Within r²SCAN, rock-salt MgSe is found to have a shear modulus of 47 GPa and a Young's modulus of 113 GPa.
Within r2SCAN+U, W7O16 [Imm2] is found to have a shear modulus of 79 GPa and a Young's modulus of 209 GPa.
Ni6B5 [Pnma] was studied in r²SCAN, where its shear modulus equals 111 GPa and its Young's modulus equals 293 GPa.
Sm2HfN3 [P21/m] was studied in r²SCAN, where its shear modulus equals 135 GPa and its Young's modulus equals 328 GPa.
PdCu6Au6Zn3 [P4/mmm] was studied in r²SCAN, where its shear modulus equals 24 GPa and its Young's modulus equals 69 GPa.
Within r2SCAN+U, MgVO2 [R-3m] is found to have a shear modulus of 121 GPa and a Young's modulus of 295 GPa.
Within r²SCAN, cubic SrMoO3 is found to have a shear modulus of 87 GPa and a Young's modulus of 227 GPa. As measured, it has a shear modulus of 70 GPa (cubic perovskite).
Within r²SCAN, AgZn2GaTe4 [I-42m] is found to have a shear modulus of 21 GPa and a Young's modulus of 56 GPa.
Within r²SCAN, ordered Mg2Ge0.75Si0.25O4 [P-4m2] is found to have a shear modulus of 113 GPa and a Young's modulus of 281 GPa.
AgNb2O6 [Immm] was studied in r²SCAN, where its shear modulus equals 97 GPa and its Young's modulus equals 247 GPa.
Within r²SCAN, Fe3PtC [Pm-3m] is found to have a shear modulus of 53 GPa and a Young's modulus of 147 GPa.
Within r²SCAN, Th2As3S [P21/m] is found to have a shear modulus of 56 GPa and a Young's modulus of 142 GPa.